HSE06-D3(BJ)//r2SCAN+rVV10 run on α-cristobalite SiO2(101) with 4.9 single silanols per nm², reaction O-Mo(NtBu)2(NMe2)* → O-MoH(NtBu)2* + MeN=CH2 (β-hydride elimination; following O-H* + Mo(NtBu)2(NMe2)2 → O-Mo(NtBu)2(NMe2)* + HNMe2; the grafted Mo is bonded to one O of the surface), 1.63 nm² cell (remark: not checked against measurements) finished: reaction energy (to the separated products) = 2.33 eV, reaction energy (to the separated products, at the best site found) = 2.19 eV, reaction energy (to the adsorbed products, before desorption) = 1.75 eV, desorption energy of the gaseous product = 0.58 eV
HSE06-D3(BJ)//r2SCAN+rVV10 run on hydroxylated monoclinic ZrO2(-111) facet bearing 4.5 bridging OH groups per square nanometer, reaction MoCl5 → MoCl4* + Cl* at a full inhibitor layer of acetylacetone (enol) (bound by Hacac + OH* → C5H7O2* + H2O; 3.0 per nm²), lateral cell area: 1.33 nm² (remark: not checked against measurements) finished: reaction energy (from the separated reactants to the adsorbed products) = -0.37 eV
optB88-vdW//rev-vdW-DF2 run on the reaction CH3C(CH2)NH2* → CH2C(CH2)NH2* + H* on Al-terminated θ-CuAl2(001) (remark: not checked against measurements) finished: reaction energy (each species adsorbed separately) = 0.60 eV
rev-vdW-DF2 run on the reaction cyclo[C(CH2CH3)CH2CH2CH2CH2]* → cyclo[C(CH2CH3)CH2CH2CH2CH]* + H* on Si-terminated CoSi2(111) (remark: not checked against measurements) finished: reaction energy (each species adsorbed separately) = 0.32 eV
RPBE//rev-vdW-DF2 run on Br atom transfer from adsorbed CH3Br to the Si-terminated TaSi2(10-12) surface, leaving CH3* (remark: not checked against measurements) finished: reaction energy (each species adsorbed separately) = -1.54 eV
RPBE//r2SCAN+rVV10 run on bare β-Si3N4(0001), reaction GaMe3 → GaMe2* + Me* (dissociative adsorption), periodic cell with a 1.50 nm² cross section (remark: not checked against measurements) finished: reaction energy (from the separated reactants to the product) = -2.40 eV
optB88-vdW//rev-vdW-DF2 run on the reaction Al(CH3CH(CH2)CH3)F2* → Al(CH3CH(CH2)CH3)F* + F* on Al-terminated γ-TiAl(110) (remark: this method puts whole depositions too far uphill) finished: reaction energy (each species adsorbed separately) = 0.46 eV
RPBE//rev-vdW-DF2 run on CHCHCO* + O* → CCHCO* + OH* on Rh(111) (remark: not checked against measurements) finished: reaction energy (each species adsorbed separately) = 0.31 eV